According to r2SCAN+rVV10 shifted to the HSE06 gap, AuCuKBr6 [P1, triclinic] has a n(0) of 2.22, an ε_inf of 4.91, a refractive index at 589 nm of 2.83, an optical birefringence (λ → ∞) of 0.758, a birefringence value (Δn) at λ = 589 nm of 1.836 and a direct absorption onset at α = 1 μm⁻¹ of 2.01 eV.